Calculated properties

GdO₁₆V₄Y₃ (C222)
functional: r2SCAN
mean Bader atomic volume of gadolinium: 13.8 Å3
mean Bader atomic volume of yttrium: 12.0 Å3
mean Bader atomic volume of vanadium: 7.4 Å3
mean Bader atomic volume of oxygen: 15.1 Å3

BaSr2FeO5 (Immm)
functional: HSE06
calculated band-gap energy: 0.0 eV

AlRu₂Y₂ (C2/c)
functional: r2SCAN
bulk modulus K: 109 GPa

F₈SbY (P2₁/m)
functional: r2SCAN
bulk modulus K: 46 GPa

Ti2NiSi2 (C2/m)
functional: r2SCAN
400–700 nm absorption cross section per volume of a sphere in water in the small-particle limit: 15 μm²/μm³
700–1350 nm absorption cross section per volume of a sphere in water in the small-particle limit: 5.2 μm²/μm³

C₁₁H₁₃Cl₂N₃OPt (P1̄)
functional: r²SCAN+rVV10
2p orbital population per C atom (occupied states): 2.7
carbon 2p band centre (filled states only, valence band top at zero): -5.31 eV
2p orbital population per O atom (occupied states): 4.6
oxygen 2p band centre (filled states only, valence band top at zero): -3.88 eV
3p orbital population per Cl atom (occupied states): 5.5
chlorine 3p band centre (filled states only, valence band top at zero): -2.22 eV

Y(SeO4)Cl (C2/m)
functional: r2SCAN
NN Se–O separation: 1.61 Å
NN Y–O separation: 2.31 Å
NN Y–Cl separation: 2.68 Å

Sr3Ga2S6 (C2/c)
functional: r2SCAN
elastic constant C44: 19.7 GPa
elastic constant C55: 26.3 GPa
elastic constant C66: 15.2 GPa
elastic constant C15: -0.3 GPa
elastic constant C25: -2.3 GPa
elastic constant C35: -2.7 GPa